First-principles data

nitrided SiO2 film on the polar 4H-SiC surfaces, Si atom (bonded to 2 O at 1.56 to 1.61 Å, 1 H at 1.65 Å and 1 N at 1.66 Å; 3.0 Å from the defect's centre; 1.4 Å into the amorphous SiO2 from the interface at the Si face (0001) of 4H-SiC) at an O vacancy (charge +2; 2.0 Å into the amorphous SiO2 from the interface at the Si face (0001) of 4H-SiC) in a stack by r²SCAN ΔSCF on HSE06 geometries (remark: atoms' shifts narrowly missed their lab check; one small model of the interface; atoms move off their sites; the frozen core made Si's shifts 12% too large in test molecules) -> Si 2p core-level shift relative to the same atom in the defect-free structure 0.81 eV
4H-carborundum, complex of O at an interstitial site and an O atom occupying a C lattice site, 4H polytype, charge +2, on the C site with 4 Si at 1.88 to 1.90 Å, atom: Si with 2 O at 1.60 to 1.83 Å and 2 C at 1.80 Å, 1.6 Å from the defect by r²SCAN ΔSCF (remark: such values missed their lab check; the frozen core may make Si's shifts 10 to 20% too large) -> Si 2p XPS chemical shift vs. the equivalent site in the defect-free crystal 2.15 eV, Si 2p XPS chemical shift vs. the mean of all silicon sites in the defect-free crystal 2.16 eV, Si 2p BE shift due to initial-state effects, relative to the same lattice site in the pristine bulk 1.85 eV, final-state contribution to the Si 2p core-level shift relative to the same site in the perfect crystal 0.30 eV
film of Hf0.5Zr0.5O2 on SiO2-covered Si(001), Si atom (bonded to 1 H at 1.49 Å and 3 Si at 2.37 to 2.43 Å; 0.5 Å into the Si from the Si/SiO2 interface at the channel's upper face) in a stack by r²SCAN ΔSCF on HSE06 geometries (remark: atoms' shifts narrowly missed their lab check; one small model of the interface; the frozen core made Si's shifts 12% too large in test molecules) -> ΔEB(Si 2p) referenced to the average line position inside the silicon 0.26 eV
amorphous La2O3 on an amorphous SiO2 substrate, Si atom (bonded to 4 O at 1.58 to 1.68 Å; 0.1 Å into the amorphous La2O3 from the interface) in a stack by PBEsol ΔSCF on HSE06 geometries (remark: atoms' shifts narrowly missed their lab check; one small model of the interface; the frozen core made Si's shifts 12% too large in test molecules; includes this model's interface dipole) -> Si 2p binding energy shift relative to the average inside the amorphous SiO2 -2.19 eV, initial-state ΔBE(Si 2p) vs. mean line in the a-SiO2 interior -1.67 eV, final-state term of ΔEB(Si 2p) relative to the mean line inside the a-SiO2 -0.52 eV